DFT results

InGaHf2Se6 (P3m1) by HSE -> calculated band gap 1.06 eV
EuUO4 (Cmmm) by r²SCAN (remark: the magnetic order is undecided) -> net moment 1.17 μB/atom
Bi2Se3 (P63mc), (10-10) surface by r²SCAN+rVV10 -> surface energy 0.56 J/m2
calcium copper gallium arsenide Ca2CuGa2As3 (P-6m2, #187) by r²SCAN+rVV10 -> energy of formation -0.83 eV/atom
Cr18Si5O33(CH3)5(BO3) (R3, #146) by r²SCAN+U+rVV10 -> exfoliation energy 6.2 meV/Å²
Be2SiS4 (I-4, #82) by r²SCAN+rVV10 -> density 2.47 g/cm³, energy above competing phases 44 meV/atom, cohesive energy 4.54 eV/atom
ordered Mg0.8Cd0.2O (C2/m, #12) by HSE -> calculated band gap 4.46 eV
Ru-Be compound RuBe2 (P-62m, #189) by r²SCAN -> volume 10.5 Å³/atom
HgCd2O2(OH)Cl (C2/m, #12), (001)-oriented surface by HSE06, as a correction to r²SCAN+rVV10 -> ionisation energy by HSE06 8.61 eV, electron affinity by HSE06 6.25 eV
gallium aluminum selenide GaAl2Se3 (P63/mcm, #193) by r²SCAN+D4 -> bulk modulus 29 GPa
titanium oxide Ti12O23 (C2/m, #12) by r²SCAN -> energy of formation -3.30 eV/atom
strontium zinc silicide SrZnSi (P-6m2, #187) by revTPSS -> net moment 0.00 μB/atom
PtBr2F2 (Cmmm, #65), (110)-oriented surface by r²SCAN+rVV10 -> semilocal electron affinity 6.44 eV, semilocal ionisation energy 6.87 eV
Rb3Ta2As4O12I (R-3, #148) by HSE -> calculated band gap 4.32 eV
vanadium boride V4B11 (P6/mmm, #191) by r²SCAN -> energy of formation -0.22 eV/atom
nickel rhodium oxide NiRh3O8 (Fmmm, #69) by r²SCAN -> energy of formation -0.91 eV/atom
lithium thallium cerium fluoride LiTl2CeF6 (Fm-3m, #225) by r²SCAN+U (remark: the magnetic order is undecided) -> net moment 0.10 μB/atom
dysprosium sesquioxide (Pbcn, #60) by r²SCAN (remark: 4f moments left out) -> net moment 0.00 μB/atom
BaPd7ClF15 (Pm, #6) by r²SCAN0 -> calculated least direct gap 4.28 eV, density 5.56 g/cm³, energy above competing phases 58 meV/atom
potassium molybdenum oxide K7Mo3O13 (Cmc21, #36) by r²SCAN+U -> volume 22.4 Å³/atom
CaLaGaHfO6 (Pc) by r²SCAN -> volume 12.3 Å³/atom
ordered Ti2OsIr2Ge0.75Si1.25 (R3m, #160), (10-11)-oriented surface by r²SCAN -> surface energy 2.04 J/m2
La-Au-Al compound La2Au2Al (Immm, #71) by r²SCAN -> bulk modulus 76 GPa
CsNbTeO6 (P312, #149), neutral oxygen-site vacancy (VO), O-rich conditions by HSE -> defect formation energy 1.88 eV